Computed values

According to PBEsol, InAlGa2S6 [Cm] (+1.5% strain along the [010] axis, no transverse cell relaxation) has an average nearest-neighbor distance of 2.325 Å, a shortest Al–X distance (X in the first shell) of 2.389 Å and a longest Al bond length in the first coordination shell of 2.552 Å.

According to MACE-MPA-0 (machine-learned potential), BaSrTi2O6 [R3m] ((0001) in-plane biaxial strain of -0.8%) has an energy difference ΔE with respect to the unstrained lattice of 1.687 meV/atom and an average in-plane normal stress (+ tensile, − compressive) of -2.650 GPa.